[r2SCAN] non-crystalline In-Zn oxide of metal composition In:Zn = 1:1, In atom (bonded to 4 O at 1.99 to 2.21 Å), defect-free, melt-quenched sample 1 (remark: such values missed their lab check, which had only other elements; a learned potential made the glass): ¹¹⁵In C_Q = -440 MHz, η (EFG) = 0.19
[transition-state theory on optB88-vdW//r²SCAN+rVV10] amorphous SiO2 surface bearing 4.1 OH groups per nm², reaction Ru(C6H6)(chd) → Ru(C6H6)* + chd (Ru(C6H6)(chd) = (benzene)(1,3-cyclohexadiene)ruthenium) at a full inhibitor layer of (dimethylamino)trimethylsilane (bound by SiMe3(NMe2) + H* → SiC3H9* + C2H7N; 2.8 per nm²), less one molecule per cell,, 1.45 nm² slab cell, gas phase at 10 Pa (remark: not checked against measurements; no saddle was found; one patch of a glass that a learned potential made; the products lie above the transition state; the slab has a lower form; with estimated vibrations): log10 of the net rate per site in s⁻¹ at 150 °C, for this reaction in the absence of competing ones = -28.7, log10 of the net rate per site in s⁻¹ at 250 °C, for this reaction in the absence of competing ones = -22.4, log10 of the net rate per site in s⁻¹ at 350 °C, for this reaction in the absence of competing ones = -18.2
[PBEsol on r²SCAN+rVV10 geometries] freestanding (001)-oriented HfO2 thin film 8 cation layers thick, cut from the ferroelectric orthorhombic Pca2_1 phase, [001] polar axis, adsorbate-free, equilibrium in-plane lattice, areas and face polarity taken before relaxation (remark: not checked against measurements; the film left that phase as it relaxed, and what it became depends on the search): surface excess energy per unit area relative to the parent crystal, averaged over both sides = 1.285 J/m^2, ΔE_tot w.r.t. the bulk P21/c phase = 322.7 meV per cation, E_vac(P+ face) − E_vac(P− face) = 0.00 eV
[harmonic transition-state theory on rev-vdW-DF2] CH2CHCCH2O* + O* -> CHCHCCH2O* + OH* on Ru (10-15) (remark: this method missed its lab check on barriers): log10 of the forward rate constant in s⁻¹ at 200 °C, per site at unit coverages = -0.7, log10 of the forward rate constant in s⁻¹ at 300 °C, per site at unit coverages = 1.7, log10 of the forward rate constant in s⁻¹ at 400 °C, per site at unit coverages = 3.4, log10 of the backward rate constant in site⁻¹ s⁻¹ at 300 °C and unit coverages = 1.4
[r2SCAN] substitutional nitrogen impurity (N_O) in amorphous In-Ga-Zn-O of composition In:Ga:Zn = 3:1:2, O site whose first shell was In at 2.10, 2.18, 2.21 and 2.27 Å, electron chemical potential at the CBM, atomic chemical potentials set by ½N2 and ½O2 (remark: a learned potential made the glass; not checked against measurements, and a related check on crystals missed; one site in one model; includes a lasting rearrangement of the glass): formation energy of the defect in the +1 charge state = 5.30 eV
[optB88-vdW//rev-vdW-DF2] bond scission in CH3I* yielding CH3* + I* on hexagonal MoSi2(10-11) terminated by Si atoms (remark: the same calculation in rev-vdW-DF2 missed its lab check): energy barrier for the surface reaction from the adsorbed initial state = 0.62 eV, E_TS relative to the gas-phase reactant = 0.07 eV
[r²SCAN-D4//ωB97X-D3(BJ)] gaseous Mo(dmae)2⁺, quartet, cation of: bis(2-dimethylaminoethoxo)molybdenum (remark: the doublet is spin-contaminated, so the true gap may differ much): electronic spin-state splitting E_doublet − E_quartet = 0.57 eV
[ωB97M-V//ωB97X-D3(BJ)] gas-phase dissociation BMe2Br⁺ → BMeBr + CH3⁺ (remark: not checked against measurements): dissociation energy at 0 K = 4.26 eV
[PBEsol] Ir (space group Fm-3m), B step (close-packed, with a triangular microfacet) on the (111) surface, unreconstructed, monatomic step, from vicinal (553), terrace width 10.2 Å: E_step(unrelaxed) − E_step(relaxed) per step period = 198 meV, number of missing neighbors within 3.25 Å per step period, in excess of those of the terraces = 2, repeat distance along the step = 2.71 angstrom, step height h = 2.21 angstrom
[optB88-vdW//rev-vdW-DF2] the reaction Al(CH3CH(CH2)CH3)2(hfac)* → Al(CH3CH(CH2)CH3)(hfac)* + CH3CH(CH2)CH3* on Al-terminated θ-CuAl2(001), hfac: hexafluoroacetylacetonate (remark: this method puts whole depositions too far uphill): ΔE_r (each adsorbed species calculated separately) = -0.35 eV
[optB88-vdW//rev-vdW-DF2] Ir(acac)3 adsorbed on Al/Ir-terminated IrAl(110), acac: acetylacetonate (remark: the same calculation in rev-vdW-DF2 missed its lab check): adsorbate binding energy (negative = attractive) = -1.45 eV, formation energy taking Ir(s), CH4(g), H2O(g) and H2(g) as the reference states = 15.22 eV
[r2SCAN] amorphous multicomponent oxide with In, Ga and Zn cations in a mole ratio of 2:3:1, O atom (bonded to 3 Ga; 3.20 Å from the defect) at an O vacancy holding two H (charge +2; as one H on metal and a hydroxyl; the missing O was bonded to 1 In and 2 Ga; nearest metals Ga at 2.0 Å, In at 2.0 Å, Ga at 2.5 Å, Zn at 3.5 Å and Ga at 3.5 Å) (remark: such values missed their lab check; a learned potential made the glass): oxygen-17 quadrupolar coupling C_Q = 5.04 MHz, η (EFG) = 0.66
[r²SCAN+rVV10] planar layered-hexagonal ZnO, constrained flat, in-plane cell vectors of the wurtzite phase's (0001) plane scaled by +1% biaxial strain: average QTAIM atomic charge of Zn = 1.31 e, average QTAIM atomic charge of O = -1.31 e
[rev-vdW-DF2] CH2OH on the Si/Ti-terminated C54 TiSi2(131) surface (a < b < c setting) (remark: this method missed its lab check): formation energy relative to CH4(g), H2O(g) and H2(g) = 0.45 eV
[r²SCAN+rVV10] surface obtained by adsorbing 10.1 HF per nm² on the bare (111) face of bixbyite-structured In2O3, removal of one surface atom as H2O(g), cell area 1.78 nm² (remark: not checked against measurements; a rebuilt layer, which a real surface needn't reach; an upper bound): ΔE_removal at the most favorable site found, with any ligands drawn from the surface = 0.98 eV
[ωB97M-V/SMD//B3LYP-D4] intermediate in the aqueous cleavage of the Si-O bond of Si(OH)3-OSiF3 (a cluster model of SiO2) by HF with H3O⁺, 3 further explicit waters, etchant at 1 mol/L, its parts already together, associative path; at this point: adduct: Si(central)–O(leaving) Wiberg index = 0.50, IAO net charge q(Si) of the central atom = 1.94 e, IAO atomic charge on the departing O atom = -1.04 e, Si-F WBO (newly formed bond) = 0.51
[ωB97M-V/SMD//B3LYP-D4 with no outer waters] aqueous half-reaction [Pt(OH)4(H2O)2] + 2 H⁺ + 2 e⁻ ⇌ [Pt(OH)2(H2O)2] + 2 H2O (remark: this method missed its lab check; the method's mean absolute error on like measurements is 0.49 V): E°_red (vs. SHE) = 1.05 V
[harmonic transition-state theory on RPBE//rev-vdW-DF2] loss of one H atom from adsorbed WHBr to the W(110) surface, leaving WBr* and H*: log10 of the forward rate constant in s⁻¹ at 200 °C = 9.6, log10 of the forward rate constant in s⁻¹ at 300 °C = 10.2, log10 of the forward rate constant in s⁻¹ at 400 °C = 10.7, log10 of the backward rate constant in site⁻¹ s⁻¹ at 300 °C and unit coverages = 9.5
[harmonic transition-state theory on r²SCAN+rVV10//rev-vdW-DF2] dissociation of adsorbed CH3CCH into CH2CCH* and H* on Si-terminated NiSi2(111) (remark: the same calculation in rev-vdW-DF2 missed its lab check on barriers): log10 of the forward rate constant in s⁻¹ at 200 °C = 2.6, log10 of the forward rate constant in s⁻¹ at 300 °C = 4.3, log10 of the forward rate constant in s⁻¹ at 400 °C = 5.6, log10 of the backward rate constant in site⁻¹ s⁻¹ at 300 °C and unit coverages = 6.5, log10 of the reaction probability per incident gas molecule at 300 °C = 0.0
[HISS] V_O with 2 added H near the a-HfO2/a-InGaZn4O7 interface, at a depth of 0.2 Å in amorphous HfO2 from interface 1 (remark: one site in one model; the defect moves or rebonds away from this site; a lower structure may be missing; the passivant doesn't stay bonded at the defect; not checked against measurements): reaction energy for defect passivation using H2 molecules as source or sink of atoms, Fermi level at the middle of the amorphous InGaZn4O7 band gap (exothermic negative) = -3.92 eV
[B2GP-PLYP-D3(BJ)//ωB97X-D3(BJ)] gas-phase dissociative ionization e⁻ + GeCl2(py) → GeCl2 + pyridine⁺ + 2 e⁻, py: pyridine (remark: not checked against measurements): thermochemical threshold at 0 K = 10.19 eV
[transition-state theory on optB88-vdW//r²SCAN+rVV10] hydroxylated (-111) surface of monoclinic ZrO2, with 4.5 bridging OH groups per nm², reaction O-H* + Mo(NMe2)4 → O-Mo(NMe2)3* + HNMe2 (Mo(NMe2)4 = tetrakis(dimethylamido)molybdenum), 1.33 nm² slab cell, gas phase at 10 Pa (remark: r2SCAN+rVV10 missed its lab check on sticking probabilities; a lower path may exist; includes a rearrangement of the surface; its electronic state is in doubt): log10 of the net rate per site in s⁻¹ at 150 °C, for this reaction in the absence of competing ones = 3.5, log10 of the net rate per site in s⁻¹ at 250 °C, for this reaction in the absence of competing ones = 1.8, log10 of the net rate per site in s⁻¹ at 350 °C, for this reaction in the absence of competing ones = 0.6, log10 of the net rate per site in s⁻¹ at 450 °C, for this reaction in the absence of competing ones = -0.3
[HSE06 on r²SCAN geometries] amorphous InGaZnO4 of low density (5.24 g/cm³), O atom (bonded to 2 In, 1 Ga and 1 Zn; 3.89 Å from the defect) at interstitial H (charge -1; as H on metal; nearest metals Ga at 1.6 Å, In at 2.0 Å, Ga at 2.9 Å, Ga at 3.1 Å and Ga at 3.1 Å) (remark: such values missed their lab check; a learned potential made the glass; usually not the lowest form at this charge): oxygen-17 quadrupolar coupling C_Q = -1.67 MHz
[HSE06 on r²SCAN geometries] non-crystalline In-Ga oxide of metal composition In:Ga = 1:2, Ga atom (bonded to 4 O; 3.39 Å from the defect) at interstitial H (charge +1; as a hydroxyl; nearest metals Ga at 2.3 Å, In at 2.5 Å, In at 2.5 Å, Ga at 2.7 Å and Ga at 2.9 Å) (remark: such values missed their lab check; a learned potential made the glass): ⁷¹Ga NMR quadrupolar coupling parameter C_Q = 23.8 MHz